Simulation summary

Calculations on the 193Ir Mössbauer resonance in Al2IrRhFe2Zr2 [P-4m2] with r²SCAN yield an electric quadrupole splitting at the iridium nucleus of -0.12 mm/s, a principal EFG component Vzz at the Ir site of -0.75 ×10²¹ V/m² and a (Vxx − Vyy)/Vzz at the Ir site of 0.00. With r²SCAN, we obtain for the 197Au Mössbauer resonance in Au2Cu3Sr [P6/mmm] an electric quadrupole splitting at the gold nucleus of -2.47 mm/s, a principal EFG component Vzz at the Au site of -23.3 ×10²¹ V/m² and a (Vxx − Vyy)/Vzz at the Au site of 0.00. With r²SCAN, we obtain for NbCa2O4 [Pbam] an average net Bader charge per Ca atom of 1.56 e, an average net Bader charge per Nb atom of 2.40 e and an average net Bader charge per O atom of -1.38 e. Calculations on Pt4Ni3Nb [I4/mmm] with r2SCAN with spin–orbit coupling yield an orbital magnetic moment of niobium with spins along [1 −1 0] of 0.001 Bohr magnetons and a m_orb(Nb) for M ∥ c of 0.003 Bohr magnetons. With r²SCAN, we obtain for Ir2RuBa4O10 [Cmc2_1] a (Vxx − Vyy)/Vzz at the Ru site of 0.13. Calculations on valence-band holes in Péligot's salt (CrKO3Cl) with HSE06 with spin–orbit coupling (remark: The holes are so heavy that they may hop rather than move in bands, which the calculation assumes) yield a thermopower at 600 K for a doping level of 1e+18 cm⁻³ of 856 uV/K, a thermopower at 600 K for a doping level of 1e+19 cm⁻³ of 657 uV/K, a thermopower at 600 K for a doping level of 1e+20 cm⁻³ of 459 uV/K and a thermopower at 600 K for a doping level of 1e+21 cm⁻³ of 258 uV/K. With r2SCAN+rVV10, we obtain for a Rh(001) coating on AlPO4(10−12) (remark: this method failed a lab check: a work of adhesion's change between two substrates) a work of separation of 0.87 J m-2, a work of adhesion Wad (at most 2γ_metal) of 0.87 J m-2 and an equilibrium wetting angle θeq of 136 degrees. With r²SCAN, we obtain for the 197Au Mössbauer resonance in Au2YGe [Cmcm] an electric quadrupole splitting at the gold nucleus of 1.26 mm/s, a principal EFG component Vzz at the Au site of 10.5 ×10²¹ V/m² and a (Vxx − Vyy)/Vzz at the Au site of 0.92. Calculations on MoEu2KO6 [C2/m] with r²SCAN yield a mean Bader atomic volume of potassium of 17.9 Å³, a mean Bader atomic volume of europium of 16.5 Å³, a mean Bader atomic volume of molybdenum of 10.0 Å³ and a mean Bader atomic volume of oxygen of 14.8 Å³. With r2SCAN+rVV10 shifted to the HSE06 gap, we obtain for CsSnH [P21/m] an absorption coefficient at 589 nm from direct transitions of 20 per μm. Calculations on valence-band holes in Cu3K3P2 [R-3m] with HSE06 with spin–orbit coupling yield a thermopower at 900 K for a doping level of 1e+18 cm⁻³ of 796 uV/K, a thermopower at 900 K for a doping level of 1e+19 cm⁻³ of 597 uV/K, a thermopower at 900 K for a doping level of 1e+20 cm⁻³ of 399 uV/K and a thermopower at 900 K for a doping level of 1e+21 cm⁻³ of 205 uV/K. With DD-RSH-CAM, we obtain for V on Tb's site in TbSF [P4/nmm] (remark: 4f levels left out) a (0/-) level relative to the valence band maximum of 1.37 eV and a (0/-) level's depth below the conduction band minimum of 1.26 eV. With HSE06 with spin–orbit coupling, we obtain for WMoSe4 [P-3m1] an intrinsic electrical conductivity in the a direction divided by the relaxation time at 600 K of 4.9e-05 ×10¹⁸ per Ω m s, an intrinsic σ/τ along c at 600 K of 5.8e-06 ×10¹⁸ per Ω m s and an intrinsic σ/τ along c at 900 K of 0.00060 ×10¹⁸ per Ω m s. With r2SCAN+rVV10 with HSE06 band edges, we obtain for Fm-3m ErSb(100)/Fm-3m SrPo(100) (remark: this method failed a lab check: a barrier's change between two metals on one substrate; 4f levels left out) a p-SBH of 0.14 eV. With r2SCAN+rVV10, we obtain for HgMg3Cl8 [R-3m] a Hg NQCC (absolute value) of 50.6 MHz and a highest-frequency Hg NQR line of 25.3 MHz. Calculations on a Sb-on-Sn substitution in Sn2TeSe6 [C2/m] with DD-RSH-CAM yield a (+/0) level relative to the valence band maximum of 0.30 eV, a (+/0) level's depth below the conduction band minimum of 0.33 eV, a (0/-) level relative to the valence band maximum of 0.45 eV and a (0/-) level's depth below the conduction band minimum of 0.18 eV.